Simulation summary

- Sc$_{6}$Ag$_{3}$Zn (space group P2$_{1}$/m): r2SCAN per-atom electron population of the occupied Sc(3d) states 1.9, mean energy of the filled scandium 3d states measured from the Fermi level -1.33 eV, per-atom electron population of the occupied Ag(4d) states 9.7, mean energy of the filled silver 4d states measured from the Fermi level -5.30 eV, per-atom electron population of the occupied Zn(3d) states 9.9, mean energy of the filled zinc 3d states measured from the Fermi level -7.28 eV
- YAuBi2 (space group I4/mmm): r2SCAN+rVV10 per-atom electron population of the occupied Y(4d) states 2.1, mean energy of the filled yttrium 4d states measured from the Fermi level -2.70 eV, per-atom electron population of the occupied Au(5d) states 9.7, mean energy of the filled gold 5d states measured from the Fermi level -4.86 eV, per-atom electron population of the occupied Bi(6s) states 1.8, mean energy of the filled bismuth 6s states measured from the Fermi level -11.11 eV
- NbPt$_{6}$Ag (space group P4/mmm): r2SCAN per-atom electron population of the occupied Nb(4d) states 4.0, mean energy of the filled niobium 4d states measured from the Fermi level -3.85 eV, per-atom electron population of the occupied Pt(5d) states 8.9, mean energy of the filled platinum 5d states measured from the Fermi level -3.44 eV, per-atom electron population of the occupied Ag(4d) states 9.8, mean energy of the filled silver 4d states measured from the Fermi level -4.28 eV
- Nb$_{4}$Ga$_{2}$N (space group Pbam): r2SCAN per-atom electron population of the occupied Nb(4d) states 4.0, mean energy of the filled niobium 4d states measured from the Fermi level -2.25 eV, per-atom electron population of the occupied Ga(4s) states 1.1, mean energy of the filled gallium 4s states measured from the Fermi level -6.58 eV, per-atom electron population of the occupied Ga(4p) states 2.2, mean energy of the filled gallium 4p states measured from the Fermi level -2.65 eV
- Ba$_{2}$CuWO$_{6}$ (space group C2): r2SCAN+U per-atom electron population of the occupied Ba(5p) states 5.9, band center ε_5p − E$_{VBM}$ of occupied Ba states -10.87 eV, per-atom electron population of the occupied Cu(3d) states 9.2, band center ε_3d − E$_{VBM}$ of occupied Cu states -3.42 eV, per-atom electron population of the occupied W(5d) states 3.0, band center ε_5d − E$_{VBM}$ of occupied W states -4.38 eV
- Li8Fe4O11 (space group P1): r2SCAN+U per-atom electron population of the occupied Fe(3d) states 5.7, band center ε_3d − E$_{VBM}$ of occupied Fe states -5.60 eV, per-atom electron population of the occupied O(2p) states 5.2, band center ε_2p − E$_{VBM}$ of occupied O states -2.70 eV
- SrTiO3 (space group R-3): r2SCAN per-atom electron population of the occupied Ti(3d) states 2.0, band center ε_3d − E$_{VBM}$ of occupied Ti states -2.51 eV, per-atom electron population of the occupied O(2p) states 5.0, band center ε_2p − E$_{VBM}$ of occupied O states -1.67 eV
- CrPSe (space group P213): r2SCAN per-atom electron population of the occupied Cr(3d) states 4.8, band center ε_3d − E$_{VBM}$ of occupied Cr states -1.77 eV, per-atom electron population of the occupied P(3p) states 3.6, band center ε_3p − E$_{VBM}$ of occupied P states -2.58 eV, per-atom electron population of the occupied Se(4p) states 4.4, band center ε_4p − E$_{VBM}$ of occupied Se states -3.40 eV
- MgTi$_{3}$N (space group Cmcm): r2SCAN per-atom electron population of the occupied Ti(3d) states 2.9, mean energy of the filled titanium 3d states measured from the Fermi level -1.53 eV, per-atom electron population of the occupied N(2p) states 4.2, mean energy of the filled nitrogen 2p states measured from the Fermi level -5.36 eV
- BaPt$_{2}$Sb$_{2}$ (space group P2$_{1}$/m): r2SCAN per-atom electron population of the occupied Sb(5p) states 3.6, mean energy of the filled antimony 5p states measured from the Fermi level -3.67 eV
- Ti$_{2}$CoIrAs$_{2}$ (space group Pm): r2SCAN per-atom electron population of the occupied As(4s) states 1.6, band center ε_4s − E$_{VBM}$ of occupied As states -11.92 eV, per-atom electron population of the occupied As(4p) states 3.8, band center ε_4p − E$_{VBM}$ of occupied As states -4.14 eV
- K$_{3}$PaTe$_{8}$ (space group I$\bar{4}$2m): r2SCAN+rVV10 per-atom electron population of the occupied K(3p) states 6.0, band center ε_3p − E$_{VBM}$ of occupied K states -14.38 eV, per-atom electron population of the occupied Pa(6d) states 3.0, per-atom electron population of the occupied Pa(5f) states 1.8, band center ε_5f − E$_{VBM}$ of occupied Pa states -1.33 eV, per-atom electron population of the occupied Te(5s) states 1.8
- Hf$_{4}$CoGa$_{3}$ (space group Pmm2): r2SCAN per-atom electron population of the occupied Hf(5d) states 3.0, mean energy of the filled hafnium 5d states measured from the Fermi level -1.91 eV, per-atom electron population of the occupied Co(3d) states 7.8, mean energy of the filled cobalt 3d states measured from the Fermi level -2.25 eV, per-atom electron population of the occupied Ga(4s) states 1.0, mean energy of the filled gallium 4s states measured from the Fermi level -6.98 eV
- CdAl$_{2}$Te$_{2}$Se$_{2}$ (space group P1): r2SCAN+rVV10 per-atom electron population of the occupied Cd(4d) states 10, band center ε_4d − E$_{VBM}$ of occupied Cd states -8.11 eV, per-atom electron population of the occupied Al(3p) states 1.8, per-atom electron population of the occupied Te(5s) states 1.7, band center ε_5s − E$_{VBM}$ of occupied Te states -10.53 eV, per-atom electron population of the occupied Te(5p) states 4.6
- YTaGe (space group I4/mmm): r2SCAN per-atom electron population of the occupied Y(4d) states 2.1, mean energy of the filled yttrium 4d states measured from the Fermi level -1.84 eV, per-atom electron population of the occupied Ta(5d) states 4.0, mean energy of the filled tantalum 5d states measured from the Fermi level -1.92 eV, per-atom electron population of the occupied Ge(4s) states 1.3, mean energy of the filled germanium 4s states measured from the Fermi level -8.85 eV
- Sc$_{2}$NiPtAs$_{2}$ (space group Pm): r2SCAN per-atom electron population of the occupied As(4s) states 1.6, band center ε_4s − E$_{VBM}$ of occupied As states -12.00 eV, per-atom electron population of the occupied As(4p) states 4.0, band center ε_4p − E$_{VBM}$ of occupied As states -4.03 eV
- Y$_{2}$AgSe (space group R$\bar{3}$m): r2SCAN+rVV10 per-atom electron population of the occupied Y(4d) states 2.1, mean energy of the filled yttrium 4d states measured from the Fermi level -2.39 eV, per-atom electron population of the occupied Ag(4d) states 9.7, mean energy of the filled silver 4d states measured from the Fermi level -5.25 eV, per-atom electron population of the occupied Se(4p) states 4.6, mean energy of the filled selenium 4p states measured from the Fermi level -4.64 eV
- Cs3Sr2Br5Cl2 (space group I4/mmm): r2SCAN+rVV10 per-atom electron population of the occupied Cs(5p) states 6.0, band center ε_5p − E$_{VBM}$ of occupied Cs states -6.60 eV, per-atom electron population of the occupied Br(4p) states 5.8, band center ε_4p − E$_{VBM}$ of occupied Br states -0.96 eV, per-atom electron population of the occupied Cl(3p) states 5.8, band center ε_3p − E$_{VBM}$ of occupied Cl states -0.73 eV
- Tl$_{2}$SrHgBr$_{6}$ (space group R3): r2SCAN+rVV10 per-atom electron population of the occupied Tl(6s) states 2.0, band center ε_6s − E$_{VBM}$ of occupied Tl states -3.15 eV, per-atom electron population of the occupied Tl(6p) states 0.8, per-atom electron population of the occupied Hg(5d) states 10, band center ε_5d − E$_{VBM}$ of occupied Hg states -5.54 eV, per-atom electron population of the occupied Br(4p) states 5.6
- C$_{5}$H$_{4}$AgF$_{3}$N$_{2}$O$_{3}$S (space group C2/c): r2SCAN+rVV10 per-atom electron population of the occupied F(2p) states 5.1, band center ε_2p − E$_{VBM}$ of occupied F states -7.09 eV
- Cu$_{2}$AgAu$_{2}$Zn$_{2}$ (space group C2/m): r2SCAN per-atom electron population of the occupied Cu(3d) states 9.8, mean energy of the filled copper 3d states measured from the Fermi level -2.93 eV, per-atom electron population of the occupied Ag(4d) states 9.9, mean energy of the filled silver 4d states measured from the Fermi level -5.05 eV, per-atom electron population of the occupied Au(5d) states 9.8, mean energy of the filled gold 5d states measured from the Fermi level -4.91 eV
- Sn$_{3}$Sb (space group P4/mmm): r2SCAN+rVV10 per-atom electron population of the occupied Sn(5s) states 1.5, mean energy of the filled tin 5s states measured from the Fermi level -6.94 eV, per-atom electron population of the occupied Sn(5p) states 2.4, mean energy of the filled tin 5p states measured from the Fermi level -3.13 eV, per-atom electron population of the occupied Sb(5s) states 1.7, mean energy of the filled antimony 5s states measured from the Fermi level -9.13 eV
- LaSc$_{2}$Ga$_{4}$ (space group Immm): r2SCAN per-atom electron population of the occupied La(5d) states 2.1, mean energy of the filled lanthanum 5d states measured from the Fermi level -2.03 eV, per-atom electron population of the occupied La(4f) states 0.1, mean energy of the filled lanthanum 4f states measured from the Fermi level -1.44 eV, per-atom electron population of the occupied Sc(3d) states 1.7, mean energy of the filled scandium 3d states measured from the Fermi level -1.30 eV
- C$_{11}$H$_{7}$NO$_{6}$ (space group P$\bar{1}$): r2SCAN+rVV10 per-atom electron population of the occupied C(2p) states 2.6, band center ε_2p − E$_{VBM}$ of occupied C states -5.19 eV, per-atom electron population of the occupied H(1s) states 0.7, band center ε_1s − E$_{VBM}$ of occupied H states -5.40 eV, per-atom electron population of the occupied O(2p) states 4.4, band center ε_2p − E$_{VBM}$ of occupied O states -3.78 eV
- half-Heusler YAuSn (space group F$\bar{4}$3m): r2SCAN per-atom electron population of the occupied Sn(5p) states 3.2, band center ε_5p − E$_{VBM}$ of occupied Sn states -2.63 eV
- SrMg$_{6}$Sn$_{6}$ (space group Immm): r2SCAN per-atom electron population of the occupied Sn(5s) states 1.7, mean energy of the filled tin 5s states measured from the Fermi level -7.31 eV, per-atom electron population of the occupied Sn(5p) states 3.5, mean energy of the filled tin 5p states measured from the Fermi level -2.46 eV
- KHg(CN)2Cl·H2O (space group Pnma): r2SCAN+rVV10 per-atom electron population of the occupied O(2p) states 5.0, band center ε_2p − E$_{VBM}$ of occupied O states -3.95 eV, per-atom electron population of the occupied N(2p) states 3.6, band center ε_2p − E$_{VBM}$ of occupied N states -3.33 eV, per-atom electron population of the occupied H(1s) states 0.4, band center ε_1s − E$_{VBM}$ of occupied H states -7.03 eV
- MgRu2P2 (space group I4/mmm): r2SCAN per-atom electron population of the occupied Ru(4d) states 7.6, mean energy of the filled ruthenium 4d states measured from the Fermi level -3.19 eV, per-atom electron population of the occupied P(3p) states 3.5, mean energy of the filled phosphorus 3p states measured from the Fermi level -5.57 eV
- Sr2Mg16In (space group R3m): r2SCAN per-atom electron population of the occupied In(5s) states 1.7, mean energy of the filled indium 5s states measured from the Fermi level -5.40 eV, per-atom electron population of the occupied In(5p) states 3.7, mean energy of the filled indium 5p states measured from the Fermi level -2.16 eV
- Ti$_{4}$Rh$_{5}$Ga (space group P4/mmm): r2SCAN per-atom electron population of the occupied Ti(3d) states 2.7, mean energy of the filled titanium 3d states measured from the Fermi level -2.92 eV, per-atom electron population of the occupied Rh(4d) states 8.3, mean energy of the filled rhodium 4d states measured from the Fermi level -3.54 eV, per-atom electron population of the occupied Ga(4s) states 1.1, mean energy of the filled gallium 4s states measured from the Fermi level -7.88 eV
- C$_{10}$H$_{12}$IN$_{5}$O$_{3}$ (space group P2$_{1}$): r2SCAN+rVV10 per-atom electron population of the occupied C(2p) states 2.5, band center ε_2p − E$_{VBM}$ of occupied C states -5.52 eV, per-atom electron population of the occupied H(1s) states 0.6, band center ε_1s − E$_{VBM}$ of occupied H states -5.93 eV, per-atom electron population of the occupied O(2p) states 4.7, band center ε_2p − E$_{VBM}$ of occupied O states -3.81 eV
- TmMn2 (space group P63/mmc): r2SCAN per-atom electron population of the occupied Tm(5d) states 2.4, mean energy of the filled thulium 5d states measured from the Fermi level -1.74 eV, per-atom electron population of the occupied Mn(3d) states 5.5, mean energy of the filled manganese 3d states measured from the Fermi level -3.22 eV